DFT results

BLYP run on Te (P3121), -1.2% uniaxial strain along [0001] finished: E(ε) − E(0) = 0.590 meV/atom, uniaxial stress (tension positive) = -0.304 GPa
PET-OMat-S (machine-learned potential) run on Pt6ZnSb (P4/mmm), +1.2% biaxial strain in the (001) plane finished: E(ε) − E(0) = 2.489 meV/atom, mean in-plane stress (negative in compression) = 1.990 GPa
PET-OMat-S (machine-learned potential) run on PtNiGe2 (Pm), biaxially strained by +1.2% in the (100) plane finished: E(ε) − E(0) = 2.512 meV/atom, mean in-plane stress (negative in compression) = 2.118 GPa
LDA run on tetragonal BaTiO3 (P4mm), uniaxial strain ε = +1.2% along [110] finished: E(ε) − E(0) = 1.584 meV/atom, uniaxial stress (tension positive) = 3.513 GPa
MACE-MPA-0 (machine-learned potential) run on CoNi2Pd (P4/mmm), -2% biaxial strain in the (001) plane finished: E(ε) − E(0) = 8.650 meV/atom, mean in-plane stress (negative in compression) = -5.951 GPa
SevenNet-l3i5 (machine-learned potential) run on Ti3Nb3Ge4 (Amm2), biaxially strained by -1% in the (001) plane finished: E(ε) − E(0) = 2.383 meV/atom, mean in-plane stress (negative in compression) = -2.322 GPa
MACE-MPA-0 (machine-learned potential) run on CoIn2 (Fddd), +1.5% [001] uniaxial strain, lateral dimensions fixed finished: E(ε) − E(0) = 1.942 meV/atom, uniaxial stress (tension positive) = 2.207 GPa
MACE-MPA-0 (machine-learned potential) run on MgCdCoAs2O8 (P1), (001)-plane biaxial strain: +1.6%, cell clamped out of plane finished: E(ε) − E(0) = 3.811 meV/atom, mean in-plane stress (negative in compression) = 2.749 GPa